Simulation summary

| crystal | symmetry | case | theory | remark | result |
|---|---|---|---|---|---|
| Al3Ti | I4/mmm | interstitial Ti, D022 structure | LAK + defect scattering theory | not checked against measurements; a host atom left its site as it relaxed | residual resistivity in the dilute limit (averaged over directions) 31.8 μΩ cm per at.% |
| amorphous Al<sub>2</sub>O<sub>3</sub> with 7.2 OH per 100 Å² of surface | - | reaction O-H* + HfCl4 → O-HfCl3* + HCl, 1.11 nm² of surface per supercell | HSE06-D3(BJ)//r2SCAN+rVV10 | r2SCAN+rVV10 missed its lab check on barriers; includes a surface proton's move; one patch of a glass that a learned potential made; other bonds change too; the saddle may be that of another motion; the slab has a lower form | activation barrier (from the adsorbed state) 0.89 eV |
| DyAlO<sub>3</sub> crystallized in a perovskite lattice | - | SG Pnma, stress = 0 | PBEsol | not checked against measurements | lowest zone-center optical phonon (20-atom cell, no LO-TO splitting) 99 cm-1; highest zone-center optical phonon (20-atom cell, no LO-TO splitting) 721 cm-1 |
| gaseous W(NHSi(OSiH3)3)F5 | - | - | ωB97X-D3(BJ) | - | dipole moment 3.18 D |
| amorphous TiO<sub>2</sub> with 4.1 OH per 100 Å² of surface | - | reaction O-H* + Ti(NMe2)4 → O-Ti(NMe2)3* + HNMe2 (Ti(NMe2)4 = tetrakis(dimethylamido)titanium) at a full inhibitor layer of bis(dimethylamino)dimethylsilane (bound by SiMe2(NMe2)2 + H* → SiC4H12N* + C2H7N; 2.0 per nm²), less one molecule per cell,, 1.46 nm² of surface per supercell | HSE06-D3(BJ)//r2SCAN+rVV10 | not checked against measurements; one patch of a glass that a learned potential made | reaction energy (from the separated reactants to the adsorbed products) -1.69 eV; reaction energy (from the separated reactants to the separated products) -1.24 eV |
| the aqueous equilibrium [Fe(H2O)6]³⁺ + C2H3N3 ⇌ [Fe(C2H3N3)(H2O)5]³⁺ + H2O | - | ligand, in any protonation state: 1,2,3-triazole | ωB97M-V/SMD//B3LYP-D4 with no outer waters | this method missed its lab check; the method's mean absolute error on like measurements is 8.1 log units | log10 of the binding constant at 25 °C 1.1; standard Gibbs energy of reaction at 25 °C -6.5 kJ/mol |
| Sc in place of Al paired with a vacancy of N at the 180° domain wall on (21-30) in wurtzite AlN | - | an IDB* with a kink every 2½ cells, whose step moves those kinks, charge +1, defect at (0.333, 0.667, 0) and (0.333, 0.667, 0.5) of the non-polar parent's cell, one defect per 82 Å² of wall | PBEsol on r2SCAN+rVV10 geometries | not checked against measurements; uncorrected for its images' field, which can attract the wall | binding energy to the wall (positive if they attract) 0.242 eV; size of its energy difference between the two domains 0.178 eV |
| non-crystalline In–Ga–Zn oxide with [In]:[Ga]:[Zn] = 2:1:1 | - | O atom (bonded to 2 In and 1 Ga; 3.69 Å from the defect) at an O vacancy holding one H (charge +1; as H on metal; the missing O was bonded to 1 Ga and 2 Zn; nearest metals Ga at 1.9 Å, Zn at 2.0 Å, Zn at 2.8 Å, Zn at 3.0 Å and Zn at 3.3 Å) | r²SCAN | such values missed their lab check; a learned potential made the glass | quadrupole coupling C_Q of ¹⁷O 4.86 MHz; field-gradient asymmetry η 0.74 |